Computed values

Crystal & Symmetry & Theory & Result \\
\hline
monoclinic Au$_4$InGe & C2/m & r²SCAN & interband ε2 (0.5 eV) 109; interband ε2 (0.75 eV) 68; interband ε2 (1 eV) 48; interband ε2 (1.25 eV) 45; interband ε2 (1.5 eV) 34; interband ε2 (2 eV) 21 \\
tetragonal SrCu$_9$Al$_4$ & I4/mcm & r²SCAN & interband ε2 (0.5 eV) 136; interband ε2 (0.75 eV) 72; interband ε2 (1 eV) 39; interband ε2 (1.25 eV) 22; interband ε2 (1.5 eV) 13; interband ε2 (2 eV) 11 \\
tetragonal MgRh$_2$Ga$_2$ & P4/mbm & r²SCAN & interband ε2 (0.5 eV) 22; interband ε2 (0.75 eV) 17; interband ε2 (1 eV) 22; interband ε2 (1.25 eV) 19; interband ε2 (1.5 eV) 16; interband ε2 (2 eV) 16 \\
tetragonal Nb$_2$VGe$_2$ & P4/mbm & r²SCAN & interband ε2 (3 eV) 14; interband ε2 (5 eV) 12 \\